Simulation summary

We ran GGA-PBEsol on Al1 Sc2 Si2 in P4/mbm and found that its elastic shear modulus is 80 GPa and its Young's modulus E is 192 GPa.